Computed values

At the HSE06 level, AgCrS2 (space group No. 166) shows a calculated Eg^dir of 2.45 eV.